Task: estimate the EAM (force field) result for PdPt5Cu2 (I4/mmm) (remark: without LO-TO splitting).
Answer: highest optical phonon frequency at Γ 222 cm-1

Task: estimate the HSE12s result for HfMnAu4 (P4/mmm) (pressurized to 8 GPa).
Answer: computed Eg 0.0 eV